DFT results

- AgGa12Y3 (space group P4/mmm): r2SCAN+SOC density of states within about 0.4 eV of the Fermi level 0.316 states/eV per atom
- AuMgSb (space group I-4m2), Sn_Sb, -2% equibiaxial strain parallel to (001), Sn doping level 25%: HSE06 density of states within about 0.4 eV of the Fermi level 0.136 states/eV per atom
- Au7Sb3 (space group P-1), V_Au⁰ (site 1 of 4), 30-atom host supercell: HSE06 density of states within about 0.4 eV of the Fermi level 0.326 states/eV per atom
- AgAl10CuMo4 (space group Pmmm): OFR2 density of states within about 0.4 eV of the Fermi level 0.198 states/eV per atom
- CoCu4Ni3 (space group P-4m2), V_Ni⁰ (next to 2 Co, 8 Cu and 2 Ni), 32-atom host supercell: r²SCAN density of states within about 0.4 eV of the Fermi level 0.784 states/eV per atom, spin polarisation near the Fermi level -56.32 %, net spin moment of the cell 12.8 μB, largest spin moment on one atom 1.962 μB
- Nb8Ni3Pt (space group I4mm): r²SCAN density of states within about 0.4 eV of the Fermi level 0.851 states/eV per atom, energy of mixing from Nb2Pt and Nb2Ni in the P4/nmm structure -2.016 meV/atom
- Bi2CuZr6 (space group P-62m), Pb_Bi, doped with 25% lead: HSE06 density of states within about 0.4 eV of the Fermi level 0.609 states/eV per atom
- Y6GeP2Se3 (space group P-1), neutral Se vacancy (site 1 of 2), 36-atom cell: HSE06 density of states within about 0.4 eV of the Fermi level 0.265 states/eV per atom
- Au7Mn (space group I4/mmm), V_Au⁰ (site 2 of 3), 32-atom host supercell: GGA-PBEsol density of states within about 0.4 eV of the Fermi level 0.400 states/eV per atom, net spin moment of the cell 0.045 μB, largest spin moment on one atom 4.227 μB, spin polarisation near the Fermi level 0.52 %
- Au4Ba2MgSi3 (space group P-4m2): r2SCAN+D3(BJ) density of states within about 0.4 eV of the Fermi level 0.390 states/eV per atom
- C3Hf2NTa2 (space group Pmmm), C_i⁰, 32-atom host supercell: GGA-PBEsol density of states within about 0.4 eV of the Fermi level 0.239 states/eV per atom
- Au5Cu3Sn8 (space group P-3m1), Bi_Sn (site 4 of 4), 1 out of 24: HISS density of states within about 0.4 eV of the Fermi level 0.291 states/eV per atom
- ordered Hf0.5Zr0.5NbSn (space group I4mm), Ga_Sn (next to 4 Hf, 4 Nb and 1 Zr), 1 out of 10: GGA-PBEsol density of states within about 0.4 eV of the Fermi level 0.610 states/eV per atom
- ordered Ba0.25Ca0.75Al2 (space group Cm): SG4 density of states within about 0.4 eV of the Fermi level 0.516 states/eV per atom
- AlLa4Sn3 (space group Pmm2), V_La⁰ (next to 1 Al and 6 Sn), 32-atom host supercell: r²SCAN density of states within about 0.4 eV of the Fermi level 0.753 states/eV per atom
- As6MoTaW2 (space group Cm), V_W⁰ (8-fold site), 30-atom host supercell: r2SCAN+SOC density of states within about 0.4 eV of the Fermi level 0.403 states/eV per atom